Computed values

We ran LDA on half-Heusler MgPtSb (F-43m) and found that its density of states within about 0.2 eV of the Fermi energy is 0.400 states/eV per atom and its average band velocity magnitude at E_F is 8.181 10⁵ m/s.
When L12 scandium trialuminide is calculated with TPSS, the density of states within about 0.2 eV of the Fermi energy is 0.312 states/eV per atom and the average band velocity magnitude at E_F is 7.639 10⁵ m/s.
We ran GGA-PBE on VWSi4 (P4/mmm) and found that its density of states within about 0.2 eV of the Fermi energy is 0.319 states/eV per atom.
We ran GGA-PBE on CsCl-type RuV (strained +3.6% in shear between [001] and [110]) and found that its density of states within about 0.2 eV of the Fermi energy is 1.648 states/eV per atom, its average band velocity magnitude at E_F is 2.918 10⁵ m/s, its strain-induced change in total energy is 5.924 meV per atom and its shear stress τ is 3.808 GPa.
When TiCuAl2 (P4/mmm) is calculated with GGA-PBEsol, the density of states within about 0.2 eV of the Fermi energy is 0.547 states/eV per atom, the average band velocity magnitude at E_F is 3.778 10⁵ m/s, the Hill shear modulus is 72.75 GPa, the E_Hill is 183.2 GPa, the C11 is 204.0 GPa and the C12 is 78.44 GPa.
When CdAg (Pm-3m) is calculated with GGA-PBEsol, the density of states within about 0.2 eV of the Fermi energy is 0.249 states/eV per atom, the average band velocity magnitude at E_F is 14.65 10⁵ m/s, the Hill shear modulus is 21.43 GPa, the E_Hill is 60.03 GPa, the C11 is 103.9 GPa and the C12 is 98.48 GPa.
We ran LDA on AuCu3-type In3Y (Pm-3m) and found that its density of states within about 0.2 eV of the Fermi energy is 0.436 states/eV per atom and its average band velocity magnitude at E_F is 7.444 10⁵ m/s.
When TaNb2C3 (P-3m1) is calculated with GGA-PBE, the density of states within about 0.2 eV of the Fermi energy is 0.314 states/eV per atom.
When Al2IrLi (Fm-3m) is calculated with r²SCAN, the density of states within about 0.2 eV of the Fermi energy is 0.372 states/eV per atom and the average band velocity magnitude at E_F is 8.157 10⁵ m/s.
We ran GGA-PBEsol on HfTi2C2N (I4mm) (with the lattice vectors of Ti2VC2N) and found that its density of states within about 0.2 eV of the Fermi energy is 0.242 states/eV per atom, its direction-averaged ω_p is 5.422 eV, its in-plane Drude plasma frequency is 5.334 eV, its ħω_p,c is 5.595 eV, its ρ × λ (directional average) is 11.38 10⁻¹⁶ Ω m² and its resistivity–mean free path product in the basal plane is 11.69 10⁻¹⁶ Ω m².
When Al2CuCo (Fm-3m) is calculated with GGA-PBE, the density of states within about 0.2 eV of the Fermi energy is 0.538 states/eV per atom and the average band velocity magnitude at E_F is 5.348 10⁵ m/s.
When LuAuGe (P63mc) is calculated with GGA-PBE (remark: doubtful), the density of states within about 0.2 eV of the Fermi energy is 0.145 states/eV per atom.
We ran GGA-PBE on AlB2-type zirconium boride (P6/mmm) (uniaxial ε_[11-20] = +1.6%, ε_⊥ = 0) and found that its density of states within about 0.2 eV of the Fermi energy is 0.102 states/eV per atom, its strain-induced change in total energy is 4.342 meV per atom and its uniaxial stress σ (positive in tension) is 8.649 GPa.
When rutile-type iridium(IV) oxide (under 12 GPa) is calculated with r²SCAN, the density of states within about 0.2 eV of the Fermi energy is 0.443 states/eV per atom.
When cubic rhenium(VI) oxide (under 5 GPa) is calculated with GGA-PBE (remark: doubtful), the density of states within about 0.2 eV of the Fermi energy is 0.213 states/eV per atom.
When Hf2Ge (I4/mcm) ((001) in-plane biaxial strain of -2.4%) is calculated with GGA-PBEsol (remark: doubtful: the k-mesh, or the interpolation on it, may be too coarse), the density of states within about 0.2 eV of the Fermi energy is 0.470 states/eV per atom.